Q: What does DFT (LDA) give for Zn2BiSbO6 (R-3, #148)?
A: The lowest optical-branch frequency at the BZ center (negative for an imaginary mode) is 45.56 cm-1.

Task: estimate the DFT-HSE06 result for La3AuIn2 (P4/mmm, #123).
Answer: lowest optical-branch frequency at the BZ center (negative for an imaginary mode) 48.97 cm-1

Task: estimate the DFT-PBEsol result for HfTiNS (R3m, #160).
Answer: lowest optical-branch frequency at the BZ center (negative for an imaginary mode) 184.9 cm-1, phonon contribution to the basal-plane electrical resistivity at room temperature 29.95 μΩ cm, phonon-limited resistivity along the c axis at room temperature 25.72 μΩ cm, electron-phonon coupling strength λ 0.695 and electron mean free path (EMFP) at room temperature 3.480 nm

Task: estimate the DFT-HSE06 result for NbNi2 (Cmcm, #63) ((001)-plane biaxial strain: +1.6%, cell clamped out of plane) (remark: doubtful).
Answer: lowest optical-branch frequency at the BZ center (negative for an imaginary mode) 22.51 cm-1